Calculated properties

According to DFT (PBEsol), Ar impurity at the bcc-Mo Σ13(431)[-111] STGB (areal solute density 1/1.01 nm⁻²) (remark: the same calculation in r2SCAN missed its lab check) has an energy change on moving the solute from a substitutional site in bulk Mo to the most stable segregation site of -1.54 eV.